Computed values

## Pm-3m LuPd(110) on Pnma LaYO3(100)
r2SCAN+rVV10 results
smallest cross-interface atomic separation: 2.12 Å
interface dipole barrier: 1.63 eV

## cubic TiC (100)/monoclinic BiSe2 (10-1) junction
r2SCAN+rVV10 results
smallest cross-interface atomic separation: 1.93 Å
interface dipole barrier: 0.00417 eV

## cubic Sc3InN (100)/tetragonal BaS3 (001) junction
r2SCAN+rVV10 results
smallest cross-interface atomic separation: 2.44 Å
interface dipole barrier: -2.30 eV

## hexagonal Nb2AlC (0001)/cubic KMgF3 (100) junction
r2SCAN+rVV10 results
smallest cross-interface atomic separation: 2.39 Å
interface dipole barrier: 2.32 eV

## hexagonal PtSb (10-11)/cubic ScPdSb (100) junction
r2SCAN+rVV10 results
smallest cross-interface atomic separation: 2.57 Å
interface dipole barrier: 1.08 eV

## orthorhombic CuTe (001)/hexagonal WS2 (0001) junction
r2SCAN+rVV10 results
smallest cross-interface atomic separation: 3.57 Å
interface dipole barrier: -0.194 eV

## P63/mmc Hf(0001) on F-43m CdS(111)A
r2SCAN+rVV10 results
smallest cross-interface atomic separation: 2.55 Å
interface dipole barrier: 1.21 eV

## cubic SrHg (110)/hexagonal BN (0001) junction
r2SCAN+rVV10 results
smallest cross-interface atomic separation: 3.37 Å
interface dipole barrier: 1.08 eV

## cubic Cu (100)/hexagonal Li3N (10-10) junction, lattice match 2
r2SCAN+rVV10 results
smallest cross-interface atomic separation: 2.08 Å
interface dipole barrier: 2.13 eV

## hexagonal PdTe (10-10)/cubic SrTiO3 (100) junction
r2SCAN+rVV10 results
smallest cross-interface atomic separation: 3.30 Å

## Fm-3m Au(100) on Pbca ZnAs(001), fit 4
r2SCAN+rVV10 results
smallest cross-interface atomic separation: 2.52 Å
interface dipole barrier: 0.577 eV

## cubic Ag (100)/tetragonal SrHBr (001) junction
r2SCAN+rVV10 results
smallest cross-interface atomic separation: 3.16 Å
interface dipole barrier: 0.452 eV